Calculated properties

the reaction Al(CH3)2Cl* → Al(CH3)2* + Cl* on Al-terminated Al3Ta(110) precovered with 17.2 Al per nm², 1.4 nm² cell | rev-vdW-DF2 | Al-Cl bond length in the transition state (breaking bond) 3.00 Å | TS imaginary mode frequency with a frozen slab (absolute value) 38 cm-1 | net adsorbate charge at the transition state from Bader analysis -0.64 e | ΔZPE‡ (forward) -0.01 eV
reaction AlCl* → Al* + Cl* on the Al/Ru-terminated RuAl(110) surface | rev-vdW-DF2 | Al-Cl bond length in the transition state (breaking bond) 2.44 Å | TS imaginary mode frequency with a frozen slab (absolute value) 88 cm-1 | net adsorbate charge at the transition state from Bader analysis 0.48 e | ΔZPE‡ (forward) -0.02 eV